Within r2SCAN+rVV10, In31RhTe16S32 (#1) (remark: the magnetic order is undecided) is found to have a net magnetization of 0.0 μ_B/atom.

Within r2SCAN+rVV10, Hf2PSe2 (#166) is found to have a net magnetization of 0.0 μ_B/atom.

WMo2O6 (#136) was studied in r2SCAN+U+rVV10, where its net magnetization equals 0.0 μ_B/atom.

Within DFT-r2SCAN, KCuZrSe3 (#63) is found to have a net magnetization of 0.0 μ_B/atom.